Calculated properties

Task: estimate the DFT-LDA result for Ag substituting for Cd in cadmium(II) selenide (Fm-3m, no. 225) (1 in 16) (remark: doubtful: it includes the strain energy of another functional's geometry).
Answer: ΔE_sub 1.18 eV

Q: What does DFT-LDA give for a 2D slab of VTaCSe2 (P3m1, no. 156) (2 layers)?
A: The calculated band-gap energy is 0.00 eV.

Task: estimate the DFT (PBEsol) result for Sc6AlGaO (F-43m, no. 216).
Answer: vL (polycrystal) 6.322 km s⁻¹, transverse wave speed cT in a polycrystalline solid 3.652 km s⁻¹ and Debye temperature from elastic constants 457.9 K

Q: What does HISS give for Sn substituting for Pt in Pt2CuAl (P4/mmm, no. 123) (1 in 16)?
A: The near-Fermi-level density of states (DOS, window half-width ≈ 0.4 eV) is 0.200 states/eV per atom.